Calculated properties

With HSE06, we obtain for CaHfCu4Al2 [P-6m2] a calculated energy band gap of 0.00 eV.